Calculated properties

compound  symmetry  system  theory  max. displacement of host atoms [angstrom]
Al₆Pd₄Ca  P-6m2, No. 187  neutral Al interstitial (Alᵢ), 33-atom cell  DFT-r2SCAN  2.170
AuPd₄La₂Sb₃  P-4m2, No. 115  neutral Sb interstitial (Sbᵢ), 30-atom cell  DFT-PBEsol  1.753
ordered CdSe₀.₅Te₀.₅  P3m1, No. 156  neutral interstitial H (Hᵢ), 36-atom cell  DFT-r2SCAN  1.014
SnSrS₃  Cmcm, No. 63  neutral S interstitial (Sᵢ), 30-atom cell  DFT-r2SCAN  0.466